We ran HSE06 ΔSCF on r2SCAN+rVV10 geometries on a surface Zn atom (bonded to 3 O, and to O of the adsorbate; level with the adsorbate-free surface's top heavy atom) beside the adsorbed product of the step AlMe2(OiPr) → AlMe(OiPr)* + Me* on clean wurtzite ZnO(10-10) (coverage 0.75 per nm²) (remark: its lab check passed, but had no case like this; the product may have lower forms) and found that its Zn 2p3/2 chemical shift referenced to the substrate's own Zn 2p3/2 line is 0.12 eV.